DFT results

A surface Ti atom (bonded to 3 O, and to 2 O of the adsorbate; 0.8 Å above the adsorbate-free surface's top heavy atom) beside reacted O3 (split into O (on Ti) and O2 (on Ti)) on (111) surface of TiN with a full oxygen overlayer where the next nitrogen layer would lie and hydrogen on every third oxygen atom (at a coverage of 1.08/nm²) was studied in r²SCAN ΔSCF on r²SCAN+rVV10 geometries (remark: its lab check passed, but had no case like this; an idealized termination; other products may be lower), where its ΔE_B(Ti 2p3/2) relative to the substrate line equals 1.38 eV, its initial-state part of BE(Ti 2p3/2) − BE(substrate Ti 2p3/2) equals 0.53 eV and its Ti 2p3/2 final-state shift vs. the substrate line equals 0.85 eV.